First-principles data

crystal  space group  method  result
L21 Co<sub>2</sub>MnTi  -  LDA  D(E) averaged from about 0.2 eV below to about 0.2 eV above E<sub>F</sub> 0.631 states/eV per atom; ⟨v<sub>F</sub>⟩ 2.693 10⁵ m/s; spin polarisation of the electronic states near the Fermi level 4.23 %; largest atomic spin magnetic moment 2.760 Bohr magnetons
ZrTi4VN6  R3  r²SCAN  formation energy -1.69 eV/atom